First-principles data

Formula, Symmetry, Functional, Remark, Result
monoclinic Fe2Pd6Ga, C2/m, r²SCAN, -, average QTAIM charge of Fe 0.70 e; average QTAIM charge of Pd -0.34 e; average QTAIM charge of Ga 0.63 e
Y2Ni3Si2, C2/m, r²SCAN, "metallic, and in good metals electrons carry most of the heat", bulk modulus divided by modulus of rigidity 2.09; speed of sound (longitudinal) 5.67 km s⁻¹; transverse acoustic velocity 3.06 km s⁻¹; Debye sound velocity v_D 3.42 km s⁻¹; T_Debye 403 K; amorphous limit of the lattice thermal conductivity 1.0 W/mK
tetragonal HfFeGa5, P4/mmm, r²SCAN, -, mean Fe spin magnetic moment including the spin polarization it induces 1.39 μ_B
Ga3Pu(BO3)4, C2, r2SCAN+U, -, modulus of the Pu atomic spin moment with SO coupling 4.29 μ_B; total m_s (with SOC) 4.85 μB per formula unit
antiperovskite Sc3InC, Pm-3m, r²SCAN, -, PDOS(E_F) of scandium 3d orbitals per eV per atom of Sc 0.10; PDOS(E_F) of indium 5s orbitals per eV per atom of In 0.00; PDOS(E_F) of indium 5p orbitals per eV per atom of In 0.018; PDOS(E_F) of carbon 2p orbitals per eV per atom of C 0.002
hexagonal Ta2CuGa3, P63/mmc, r²SCAN, -, nearest-neighbour bond length d(Cu–Ga) 2.48 angstrom; d_NN(Ga–Ga) 2.48 angstrom; nearest-neighbour bond length d(Ta–Ga) 2.89 angstrom
orthorhombic CaY5In6, Immm, r²SCAN, -, shear modulus μ 24.9 GPa; modulus of elasticity 65.4 GPa; ν 0.31; D_calc 6.09 g/cm³; bulk modulus −V(∂P/∂V) 57.9 GPa; elastic anisotropy index Aᵁ 4.9
hexagonal Sr2Pd12Ga7, P-6, r²SCAN, -, density of electronic states at ε_F 0.33 per eV per atom
Ba2Cu3CmO6, P4/mmm, r²SCAN, -, mean atomic volume 15 A^3/atom
orthorhombic Ti4RhCu, Cmmm, r²SCAN, -, R(450 nm) 56 %; R(550 nm) 63 %; R(633 nm) 62 %; R(650 nm) 61 %
cubic PdPtAgBi, F-43m, r²SCAN, -, PDOS(E_F) of palladium 4d orbitals per eV per atom of Pd 0.30; PDOS(E_F) of platinum 5d orbitals per eV per atom of Pt 0.40; PDOS(E_F) of silver 4d orbitals per eV per atom of Ag 0.066; PDOS(E_F) of bismuth 6s orbitals per eV per atom of Bi 0.11; PDOS(E_F) of bismuth 6p orbitals per eV per atom of Bi 0.44
orthorhombic ErPdAs, Pnma, r²SCAN, -, shear modulus μ 57.2 GPa; modulus of elasticity 148 GPa; ν 0.29; D_calc 10.3 g/cm³; bulk modulus −V(∂P/∂V) 119 GPa; elastic anisotropy index Aᵁ 0.13
monoclinic Na2Re3S6, C2/c, r²SCAN, -, number of 5d electrons per rhenium atom in filled states 5.5; occupied Re 5d band center relative to the valence band maximum -3.40 eV; number of 3p electrons per sulfur atom in filled states 4.6; occupied S 3p band center relative to the valence band maximum -3.32 eV
jeremejevite Al6(BO3)5F3, -, r2SCAN with spin–orbit coupling, -, electronic band gap at the r2SCAN+SOC level 7.03 eV
CrSbF4, Pmn21, r2SCAN+U, -, average QTAIM charge of Cr 1.70 e; average QTAIM charge of Sb 1.36 e; average QTAIM charge of F -0.76 e
BaCaBr4, P2/c, r2SCAN+rVV10, -, electron band mass 0.46 m0